Simulation summary

DFT-r2SCAN run on monoclinic LaSiF7 (P21/m, #11) finished: Vzz(La) = 12.7 ×10²¹ V/m², EFG asymmetry (La) = 0.65, La quadrupolar coupling magnitude = 63.1 MHz, maximum lanthanum nuclear quadrupole resonance (NQR) frequency = 12.9 MHz, Vzz(Si) = -0.39 ×10²¹ V/m², EFG asymmetry (Si) = 0.89
DFT-r2SCAN run on cubic Zn4MoHf (F-43m, #216) (remark: metallic, and in good metals electrons carry most of the heat) finished: electron thermal conductivity ke at 300 K (WF law) = 17 W m-1 K-1, bulk-to-shear modulus ratio = 1.64, vl = 5.24 km s⁻¹, shear-wave speed cs = 3.04 km s⁻¹, average elastic wave velocity vm = 3.38 km s⁻¹, θD = 410 K, amorphous limit of the lattice thermal conductivity = 1.0 W m-1 K-1